First-principles data

Q: What does r²SCAN-L give for WB2 (C2/m)?
A: The electronic DOS in a window of about ±0.4 eV centered on the Fermi energy is 0.281 states/eV per atom.